DFT results

Calculations on BaSrTi2O6 (Amm2) with PBE yield a length of lattice vector a of 3.948 angstrom, a lattice parameter b of 7.898 angstrom, a unit cell dimension c of 8.228 angstrom, a mass per unit volume of 5.394 g/cc and a mean nearest-neighbor separation of 2.068 angstrom.